Computed values

At the ωB97X-D3(BJ) level, gaseous PbBr2⁺ (doublet, cation of: lead dibromide) shows a centre-to-ligand Pb–Br distance of 2.639 Å and a θ(Br–Pb–Br) of 66 degrees.
At the ωB97X-D3(BJ) level, gaseous PbBr3 (name: lead tribromide) shows a centre-to-ligand Pb–Br distance of 2.557 Å and a θ(Br–Pb–Br) of 109 degrees.